| formula | symmetry | case | method | remark | ΔH_f [eV atom⁻¹] |
|---|---|---|---|---|---|
| orthorhombic Ag4CoFeSc6 | Amm2 | - | TM | doubtful: it includes the strain energy of another functional's geometry | -0.18 |
| rhombohedral AsSn2Te | R-3m | - | PBEsol | - | -0.16 |
| orthorhombic AlInTe3 | Cmc2_1 | - | MACE-MPA-0+D3(BJ) (machine-learned potential) | - | -0.30 |
| orthorhombic O4TiV | Pmc2_1 | - | r2SCAN | - | -2.92 |
| BaCoO3 | Cmcm | - | HSE06 | doubtful: it includes the strain energy of another functional's geometry | -1.77 |
| Ta2RuPt | C2/m | - | r2SCAN | - | -0.49 |
| tetragonal Hf3Se2 | I4/mmm | two-dimensional crystal, 1 layer | optB88-vdW | - | -0.89 |
| rhombohedral La8S3Sb5 | R-3m | - | r2SCAN | - | -1.84 |
| monoclinic S5Se5Sn4Ti | Cm | two-dimensional crystal, 1 layer | HSE06+D3(BJ) | doubtful: it includes the strain energy of another functional's geometry | -0.55 |
| orthorhombic Cu2MoNi3Ru2 | Pmm2 | - | vdW-DF2 | - | 0.12 |
| orthorhombic CCa2Fe2NP2 | Imma | - | r2SCAN+rVV10 | - | -0.69 |
| triclinic F3GaRb | P-1 | - | MS0 | - | -2.60 |
| tetragonal BaCaZn | P4/nmm | - | r2SCAN+SOC | doubtful: it includes the strain energy of another functional's geometry | -0.14 |
| monoclinic O8Pb5Sr3 | Cm | - | r2SCAN+rVV10 | - | -1.93 |
| cubic Cl6Cs2KRh | Fm-3m | - | r2SCAN | - | -1.76 |
| β-BiO4Ta | - | - | r2SCAN | - | -2.42 |